Simulation summary

compound, space group, case, theory, remark, result, lab value
Mg3BN3, P4/mmm, "Cu substituting for B, 1 in 8", r2SCAN, -, lattice constant a 3.080 Å; lattice constant c 7.913 Å; mean distance from the doped site to its 2 nearest neighbours 1.789 Å; change in volume per atom 0.567 %, -
Ni5AgTe8, I-4m2, -, r2SCAN, -, lattice constant a 7.689 Å; lattice constant c 10.87 Å, -
MgCu2SiSe4, Pmn21, "W substituting for Si, 12.5% W", HSE06, -, lattice constant a 8.004 Å; lattice constant b 6.848 Å; lattice constant c 6.553 Å; mean distance from the doped site to its 4 nearest neighbours 2.422 Å; change in volume per atom 0.659 %, -
Ga3U, Pm-3m, "Pb_{Ga} defect, sublattice concentration 1/24", PBEsol, -, lattice constant a 4.222 Å; mean distance from the doped site to its 12 nearest neighbours 3.064 Å; change in volume per atom 1.701 %, -
Al7GaSr2, P-4m2, "Ge_{Ga} defect, sublattice concentration 1/4", r2SCAN, -, lattice constant a 4.472 Å; lattice constant c 11.09 Å; mean distance from the doped site to its 4 nearest neighbours 2.665 Å; change in volume per atom 0.293 %, -
Ti2Sn2S5Se3, Cm, "As substituting for S (site 3 of 4), 1 in 10", r2SCAN, -, lattice constant a 12.83 Å; lattice constant b 7.477 Å; lattice constant c 7.280 Å; mean distance from the doped site to its 3 nearest neighbours 2.471 Å; change in volume per atom 5.011 %, -
Al6Cu7, R-3m, -, r2SCAN, -, lattice constant a 4.854 Å; lattice constant c 25.23 Å, -
Au3Pd12Sb, P4/mmm, "Pt_{Au} defect (site 1 of 2), sublattice concentration 1/6", r2SCAN, -, lattice constant a 3.996 Å; lattice constant c 15.65 Å; mean distance from the doped site to its 12 nearest neighbours 2.779 Å; change in volume per atom -0.435 %, -
NbVSr2O6, C2/m, "La_{Sr} defect, sublattice concentration 1/6", PBEsol, -, lattice constant a 9.610 Å; lattice constant b 5.546 Å; lattice constant c 5.574 Å; mean distance from the doped site to its 12 nearest neighbours 2.746 Å; change in volume per atom 0.601 %, -
A15 SnNb3, -, "Ti_{Nb} defect, sublattice concentration 1/24", r2SCAN, -, lattice constant a 5.301 Å; change in volume per atom -0.200 %, -
SnAu2Mg, P4/mmm, -, r2SCAN, -, lattice constant a 3.602 Å; lattice constant c 6.008 Å, -
Y5Si3, P63/mcm, "Zn substituting for Si, 1 in 12", r2SCAN, -, lattice constant a 8.459 Å; lattice constant c 6.432 Å; mean distance from the doped site to its 11 nearest neighbours 3.222 Å; change in volume per atom 0.629 %, -
TiSnSe4, P-1, "In substituting for Sn, 1 in 4", r²SCAN+D3(BJ), -, lattice constant a 3.677 Å; lattice constant b 6.575 Å; lattice constant c 12.47 Å; mean distance from the doped site to its 6 nearest neighbours 2.719 Å; change in volume per atom -0.678 %, -
beta-Sr2SiO4, P21/c, "Ga substituting for Si, 1 in 4", r2SCAN, -, lattice constant a 5.742 Å; lattice constant b 7.164 Å; lattice constant c 11.12 Å; mean distance from the doped site to its 4 nearest neighbours 1.841 Å; change in volume per atom 3.051 %, -
Co7Ag5Cu2, P3m1, "Au substituting for Cu (site 1 of 2), 16.7% Au", PBEsol, -, lattice constant a 2.643 Å; lattice constant c 30.24 Å; mean distance from the doped site to its 12 nearest neighbours 2.681 Å; change in volume per atom 0.929 %, -
Pd5Ti3, P4/mmm, "As_{Ti} defect (next to 10 Pd and 4 Ti), 16.7% As-doped", r2SCAN, -, lattice constant a 3.263 Å; lattice constant c 11.55 Å; mean distance from the doped site to its 14 nearest neighbours 2.903 Å; change in volume per atom -0.185 %, -
elpasolite CuNaRb2F6, -, "Au_{Cu} defect, sublattice concentration 1/4", r2SCAN, -, lattice constant a 8.439 Å; mean distance from the doped site to its 6 nearest neighbours 2.094 Å; change in volume per atom 3.400 %, -
Ir3Ru, P6_3/mmc, "Pd_{Ir} defect, sublattice concentration 1/18", PBEsol, -, lattice constant a 5.429 Å; lattice constant c 4.358 Å; mean distance from the doped site to its 12 nearest neighbours 2.716 Å; change in volume per atom 0.116 %, -
Mo8V3, C2/m, "Nb_{V} defect (site 2 of 2), sublattice concentration 1/9", r2SCAN, -, lattice constant a 9.858 Å; lattice constant b 3.115 Å; lattice constant c 11.19 Å; mean distance from the doped site to its 8 nearest neighbours 2.725 Å; change in volume per atom 0.975 %, -
Tl2ScCsCl6, R3, "Ba_{Cs} defect, sublattice concentration 1/4", PBEsol, -, lattice constant a 7.646 Å; lattice constant c 19.33 Å; mean distance from the doped site to its 6 nearest neighbours 3.066 Å; change in volume per atom -2.760 %, -
Ca2SrBa4, R-3m, -, r2SCAN, -, lattice constant a 6.815 Å; lattice constant c 29.23 Å, -
GaIn7As8, Cm, -, r2SCAN, -, lattice constant a 14.83 Å; lattice constant b 8.564 Å; lattice constant c 7.408 Å; β of the conventional cell 109.5 °, -
CdCuAgGeSe4, I-4, "Tl_{Cd} defect, sublattice concentration 1/4", r2SCAN, -, lattice constant a 5.972 Å; lattice constant c 11.23 Å; mean distance from the doped site to its 4 nearest neighbours 2.864 Å; change in volume per atom 1.420 %, -
Hf2Sn2S7Se, Pm, -, r²SCAN+D3(BJ), -, lattice constant a 6.420 Å; lattice constant b 3.656 Å; lattice constant c 11.98 Å, -
Ti8C4NO3, R-3m, "Si_{C} defect (site 1 of 2), 6.25% Si-doped", r2SCAN, -, lattice constant a 6.097 Å; lattice constant c 15.12 Å; mean distance from the doped site to its 6 nearest neighbours 2.326 Å; change in volume per atom 2.151 %, -
Sc4AsTe3, Cmmm, "Ni_{As} defect, sublattice concentration 1/4", r2SCAN, -, lattice constant a 8.256 Å; lattice constant b 11.61 Å; lattice constant c 4.062 Å; mean distance from the doped site to its 6 nearest neighbours 2.493 Å; change in volume per atom 0.075 %, -
Ti3C2Si, P6_3/mmc, "Ba_{Ti} defect (6-fold site), sublattice concentration 1/24", PBEsol, -, lattice constant a 3.085 Å; lattice constant c 17.84 Å; mean distance from the doped site to its 6 nearest neighbours 2.456 Å; change in volume per atom 4.359 %, -
Pd2Zr, I4/mmm, -, PBEsol, -, lattice constant a 3.416 Å; lattice constant c 8.609 Å, a = 3.41 Å (MoSi2 type)
InAsS, P2_1/m, "Ge_{In} defect, sublattice concentration 1/8", PBEsol, -, lattice constant a 3.978 Å; lattice constant b 3.789 Å; lattice constant c 8.464 Å; mean distance from the doped site to its 6 nearest neighbours 2.680 Å; change in volume per atom 0.038 %, -
LiNbO3-type ZnSnO3, R3c, "Na substituting for Sn, 12.5% Na", r2SCAN, -, lattice constant a 5.266 Å; lattice constant c 14.10 Å; mean distance from the doped site to its 6 nearest neighbours 2.264 Å; change in volume per atom 0.400 %, -
Pd6Fe2V, Fmmm, -, r2SCAN, doubtful, lattice constant a 3.901 Å; lattice constant b 11.26 Å; lattice constant c 11.72 Å; density 10.34 g/cm³; mean distance to the nearest neighbour 2.631 Å; shortest distance between two atoms 2.626 Å, -
Pt3Co6NbTi2, Pm, -, r2SCAN, -, lattice constant a 5.231 Å; lattice constant b 3.698 Å; lattice constant c 8.248 Å, -